First-principles data

DFT (r2SCAN) predicts that FeHf2Si2 (Immm) has an energy of formation of -0.74 eV per atom. r²SCAN+U gives BBa3O6V (P2_1) (remark: the magnetic order is undecided) a net moment of 0.18 μB per atom. DFT (r2SCAN) gives Fe4NiP (C2/m) a largest atomic moment of 2.69 μB, a magnetisation of 1.88 T, a size of the spin polarisation at Fermi level of 36 % and a lead of parallel spins over the best other order of 86 meV per magnetic atom. G0W0 with the Bethe-Salpeter equation (from r²SCAN) gives Br3KMg (R3m) an energy of the lowest direct exciton by G0W0 and the Bethe-Salpeter equation of 5.59 eV and a theoretical binding energy of the exciton that the optical gap counts of 0.88 eV. HSEsol predicts that AlRbSe2 (C2/c) has a theoretical least direct gap of 3.50 eV, a density of 3.85 g/cm³ and an energy above competing phases of -113 meV/atom. DFT (r2SCAN) predicts that RhS4Sb (I4_1md) has a net moment of 0.00 μB per atom. r²SCAN+U gives CoO6SrTi2 (R3) a net moment of 0.00 μB per atom. DFT (r2SCAN) gives B3FeW3 (Cmcm) a density of 14.69 g/cm³, an energy above competing phases of 5 meV/atom, a cohesive energy of 7.11 eV/atom and a states at Fermi level of 0.37 per eV per atom. r²SCAN+U gives BiO4U (R-3m) a volume of 13.7 Å³ per atom. DFT (PBE) gives NiRh3As2 (P-4m2) a density of 10.07 g/cm³, an energy above competing phases of 58 meV/atom, a cohesive energy of 5.01 eV/atom and a states at Fermi level of 0.50 per eV per atom. DFT (r2SCAN) gives B4Co6HfZr (P6/mmm) a bulk modulus of 261 GPa. r²SCAN+rVV10 gives IrTe2 (iridium ditelluride) (P-3m1) an energy of formation of -0.30 eV per atom.